## hydroxylated monoclinic HfO2(-111) surface with 2.3 terminal and 2.3 bridging OH groups per nm², reaction MoF6 → MoF5* + F*, at a gas pressure of 10 Pa, in a 1.31 nm² simulation cell
transition-state theory on HSE06-D3(BJ)//r2SCAN+rVV10 results
remark: r2SCAN+rVV10 missed its lab check on sticking probabilities; a higher saddle may lie on the way; an unconfirmed saddle; from a constrained structure, not a true saddle; includes a rearrangement of the surface; other bonds change too; the adsorbed and transition states count from slightly different forms of the surface; the adsorbed molecule has a nearly broken bond
log10 of the surface reaction rate constant relative to the adsorbed state, k in s⁻¹, T = 250 °C: 4.4